{"formula": "In3Ga3As2PSb3", "sg": "Pm", "xc": "DFT-PBEsol", "mixing energy relative to InGaAsSb and InGaPSb in the Pm structure [meV per atom]": 7.984}